With transition-state theory on optB88-vdW//r²SCAN+rVV10, we obtain for the reaction MoCl5 → MoCl4* + Cl* at a full inhibitor layer of aniline (bound by aniline → C6H6N* + H*; 4.5 per nm²), less one molecule per cell, on bare C54-TiSi2(001) (1.57 nm² cell, gas at 10 Pa) (remark: not checked against measurements; from a constrained structure, not a true saddle; its electronic state is in doubt; the inhibitors move aside, over an unknown barrier; the slab has a lower form; with estimated vibrations) a log10(k_rev/s⁻¹) at 400 °C of 10.4.

With transition-state theory on optB88-vdW//r²SCAN+rVV10, we obtain for the reaction O-H* + SiH2Cl2 → O-SiH2Cl* + HCl on amorphous Al2O3 with 7.2 OH per nm² (1.11 nm² cell, gas at 10 Pa) (remark: r2SCAN+rVV10 missed its lab check on sticking probabilities; one patch of a glass that a learned potential made; other bonds change too; the saddle covers only part of the step; the slab has a lower form) a log10(k_rev/s⁻¹) at 250 °C of 7.3 and a lg of the reactive collision probability at the surface at 250 °C of 0.0.